Simulation summary

## SrCd2Cl6 (P-31m)
r²SCAN+rVV10 results
mean atomic volume: 27.0 Å3/atom

## 4H-ZnS (P63mc), (11-20) surface
r2SCAN results
VBM depth below vacuum: 6.39 eV
experiment: ZnS (phase not stated): ionisation energy 7.5 eV (photothreshold)

## Ca5VO6 (C2/m)
r²SCAN+rVV10 results
calculated E_gap: 1.80 eV

## La2GaN3 (C2/c)
r²SCAN+rVV10, averaged at 300 K results
mean hole effective mass m_h*: 1.14 m_0

## CrNb4S8 (P63/mmc)
r2SCAN results
total magnetic moment per atom: 0.00 μB/atom

## NaV3O8 (P21/m)
r²SCAN+U results
shear modulus of elasticity: 36 GPa
Young's modulus (Y): 89 GPa

## MgIn2GeN4 (Pmn21)
HSE06 results
calculated direct gap E_g^dir: 2.22 eV

## Ca2Ni3O8 (C2/m)
r²SCAN+U+rVV10 results
ρ_calc: 4.49 g/cm³
energy relative to the most stable decomposition products: 35 meV atom⁻¹

## TiCoGa(11-21) surface (P-62m)
r2SCAN results
remark: on the CoGa side of (11−21), with the saddle 0.48 eV below the gas
dissociative adsorption barrier of gas-phase H2O (r2SCAN): 0.00 eV

## Ti3GaC (Cmcm)
PBEsol results
calculated E_gap: 0.00 eV

## FeNi15Sb4 (P21/m)
r2SCAN results
shear modulus of elasticity: 63 GPa
Young's modulus (Y): 170 GPa

## Mn2Co21B6 (Fm-3m)
r2SCAN results
max. atomic moment: 3.46 μB
magnetisation μ_0M: 1.50 T
modulus of the electron spin polarization P(E_F): 49 %
energy change from FM to the most stable non-FM ordering: 22 meV per magnetic atom

## Mn5Fe5Ga2(31-3) surface (C2/m)
r2SCAN results
WF: 4.54 eV

## Ca2Au3As (Cmce)
r2SCAN results
bulk elastic modulus: 67 GPa

## Ag2CdSiSe4 (I-42m)
HSE06+D3 results
calculated E_gap: 1.49 eV

## Ag2SiP2 (I-42d)
an optimally tuned hybrid with spin-orbit coupling results
calculated E_gap: 0.66 eV